First-principles data

Crystal; Space group; Case; Functional; Result
HfSiSe; P4/nmm; (100) surface, 3.6 Å film; HSE06; IP 5.1 eV
rhombohedral O₈SiSn₃; R-3; -; PBEsol; "lattice constant a 6.907 Å; lattice parameter c 8.818 Å"